Calculated properties

wurtzite GaN co-doped with Be (4.17% of cation sites) and Ge (4.17% of cation sites), cell and ions relaxed to zero stress, single Ga₄₄Be₂Ge₂N₄₈ SQS cell / DFT-r2SCAN (remark: not checked against measurements) / longitudinal bulk acoustic wave velocity along the c axis, open circuit: 8.19 km s⁻¹
wurtzite GaN with Ca on 4.17% of the cation sites and Sn on 4.17% of the cation sites, stress-free, one quasi-random Ga44Ca2Sn2N48 cell / DFT-HSE06 (remark: not checked against measurements) / longitudinal bulk acoustic wave velocity along the c axis, open circuit: 7.83 km s⁻¹
wurtzite GaN with Sr on 8.33% of the cation sites and Hf on 8.33% of the cation sites, stress-free, one quasi-random Ga40Sr4Hf4N48 cell / DFT-PBEsol (remark: not checked against measurements) / longitudinal bulk acoustic wave velocity along the c axis, open circuit: 6.70 km s⁻¹